Simulation summary

Formula, System, Method, Remark, Quadrupole coupling C_Q of ⁷¹Ga [MHz]
"InGaZnO4 (amorphous, low density, 5.24 g/cm³)", "Ga atom (bonded to 5 O; 3.83 Å from the defect) at an O vacancy (charge +2; the missing O was bonded to 1 Ga and 2 Zn; nearest metals Zn at 1.9 Å, Zn at 2.0 Å, Ga at 2.2 Å, Zn at 3.3 Å and Ga at 3.5 Å)", LAK on r2SCAN geometries, such values missed their lab check; a learned potential made the glass, 16.6